Computed values

| compound | symmetry | system | theory | remark | result |
|---|---|---|---|---|---|
| W | No. 229 | Si$_\text{W}$ center | DFT-r2SCAN | - | relaxation volume V$_{rel}$ calculated with a supercell of 216 lattice sites -3.5 Å³; nearest defect atom–W distance 2.75 Å; net atomic charge of the Si defect atom from Bader analysis -0.39 e |
| Ni5Al3 | Cmmm | Cl on Al's site, the 4j Al site, with the a axis shorter than b | DFT-r2SCAN | not checked against measurements | formation energy relative to the most stable Cl site in the extreme Ni-rich limit, where a native defect has zero formation energy 0.00 eV; formation energy relative to the most stable Cl site in the extreme Al-rich limit, where a native defect has zero formation energy 0.23 eV; formation energy relative to the most stable Cl site, at the midpoint of the chemical potential range 0.00 eV |
| β-N$_4$Si$_3$ | - | C$_\text{i}$ center, total magnetic moment 2 μB for q = 0 and 1 μB for q = -1 | DFT-HSE06 | from an extrapolated curve; such barriers missed their lab check, and real ones can be far lower | classical hole capture barrier at charge -1 from the configuration coordinate diagram 0.33 eV |
| gaseous SiFI2 | - | name: fluorodiiodosilyl radical | B2GP-PLYP-D3(BJ)//ωB97X-D3(BJ) | not checked against measurements | vertical ionization energy 8.43 eV; electron affinity (vertical) 2.07 eV; electron affinity E(optimized neutral) − E(optimized anion) 3.03 eV; vertical detachment energy (VDE) of the anion 3.55 eV |
| bare Cu(111) | - | reaction C2H5S* + H2O → EtSH + OH* at a full inhibitor layer of ethanethiol (bound by EtSH → C2H5S* + ½ H2; 6.1 per nm²), 1.48 nm² cell, gas at 10 Pa | transition-state theory on optB88-vdW//r²SCAN+rVV10 | r2SCAN+rVV10 missed its lab check on layers' densities and losses; a lower path may exist | activation energy for reaction out of the adsorbed state from the Arrhenius equation at 250 °C 0.83 eV; log k (base 10, k in s⁻¹) for the surface reaction from the adsorbed state at 250 °C 1.1; lg(k$_{rev}$/s⁻¹), T = 250 °C 12.6; decadic logarithm of the reaction probability per incident molecule at 250 °C -14.9 |
| α-quartz O$_2$Si | No. 154 | (N$_\text{O}$ + N$_\text{O}$) complex, charge +1, spin 1/2, about C1 symmetry, nucleus: O with 2 Si at 1.60 to 1.62 Å, 2.74 Å from the atom with the most spin | DFT-HSE06 | - | isotropic ¹⁷O HFCC -3.93 MHz; ¹⁷O dipolar hyperfine coupling T (A∥ = a$_{iso}$ + 2T) -3.86 MHz; oxygen-17 quadrupole coupling constant (QCC) -5.42 MHz; η 0.27; atomic spin population (Voronoi partitioning) 0.020 electrons; s-projected spin magnetization within the atom's PAW sphere 0.001 electrons |
| gaseous RhCp(CO)(NMe3) | - | - | ωB97M-V//PBE0-D3(BJ) | - | ground-state spin multiplicity, M = 2S + 1 1 |
| a-InGaZnO (In:Ga:Zn = 4:2:3) | - | O atom (bonded to 3 In and 1 Zn at 2.01 to 2.33 Å), undefected host, quenched structure no. 1 | LAK on r²SCAN geometries | such values missed their lab check; a learned potential made the glass | ¹⁷O quadrupolar coupling constant C_Q 2.38 MHz |
| a-HfO$_2$ slab with 6.7 surface OH per nm² | - | reaction [C2H3O2]* + Hf(MeCp)2Me(OMe) → Me* + [C2H3O2]Hf(MeCp)2(OMe)* (Hf(MeCp)2Me(OMe) = methoxo(methyl)bis(methylcyclopentadienyl)hafnium) at a full inhibitor layer of acetic acid (bound by AcOH + OH* → C2H3O2* + H2O; 6.7 per nm²), 1.19 nm² supercell | optB88-vdW//r²SCAN+rVV10 | not checked against measurements; one patch of a glass that a learned potential made; other bonds change too | E$_{TS}$ relative to the separated reactants 0.82 eV; activation barrier from the adsorbed state 1.97 eV; E(adsorbed products) − E(separated reactants) 0.65 eV |
| antipolar orthorhombic Pbca Hf$_{0.5}$Zr$_{0.5}$O$_2$ with a silicon cation fraction of 6.25% | - | polar-phase (111) in-plane lattice, ε$_∥$ = 0%, this phase in its lowest-energy epitaxial orientation, single quasirandom Hf$_{15}$Zr$_{15}$Si$_2$O$_{64}$ supercell | DFT-r2SCAN | not checked against measurements | calculated bandgap (counting any defect levels) 4.14 eV |
| dissociative electron ionisation of an isolated Al(OH)$_2$ molecule into Al(OH)⁺, neutral OH and 2 outgoing electrons | - | - | r²SCAN-D4//ωB97X-D3(BJ) | not checked against measurements | reaction threshold energy from thermochemistry at 0 K 12.29 eV |
| amorphous In-Ga-Zn oxide (In:Ga:Zn = 2:1:2) | - | O atom (bonded to 2 In and 2 Ga at 1.88 to 2.56 Å), defect-free, quenched sample 1 | HSE06 on r²SCAN geometries | such values missed their lab check; a learned potential made the glass | ¹⁷O quadrupolar coupling constant C_Q 4.38 MHz |
| ligand redistribution TiCl$_4$(g) + Al(C$_2$H$_5$)$_3$(g) → Ti(C$_2$H$_5$)Cl$_3$(g) + Al(C$_2$H$_5$)$_2$Cl(g) | - | - | PW6B95-D3(BJ)//ωB97X-D3(BJ) | not checked against measurements | heat of reaction ΔH at 298 K -34.1 kJ/mol |
| defect-free O site near the all-amorphous interface of HfO$_2$ on In$_2$O$_3$ | - | 1.3 Å into the amorphous In2O3 from interface 1, total charge +1, reaction: O-H → H on another O, sought towards the channel's middle | DFT-HSE06 | one path at one site in one model; not checked against measurements | barrier for the forward reaction 0.11 eV; activation energy of the reverse reaction 0.54 eV; ΔE = E$_{final}$ − E$_{initial}$ -0.43 eV |
| organosilicate glass (SiCOH) with CH3/Si = 2/3 (Si$_{27}$C$_{18}$O$_{45}$H$_{54}$ model) | - | one H2O molecule, deepest energy well in a single cell, centered 2.75 Å from the closest atom of the undisturbed matrix, with a closest contact of 2.10 Å between H and O | r²SCAN on r²SCAN+rVV10 geometries | not checked against measurements; the glass is a bond-switching model | binding energy of the dissolved species in the host (free gas as zero, negative if bound) -0.43 eV |
| interstitial H in amorphous In-Ga-Zn-O with an In:Ga:Zn atomic ratio of 2:2:1 | - | q = +1, hydroxyl, r(O–Ga) = 1.89 Å, r(O–Zn) = 2.15 Å, r(H···O) = 2.38 Å for the next-nearest O | DFT-r2SCAN | a learned potential made the glass; this method's wavenumbers just missed their lab check | calculated harmonic O-H stretch frequency 3728 cm⁻¹; interatomic distance of the O–H bond 0.967 Å; Q$_B$(H) 0.58 e |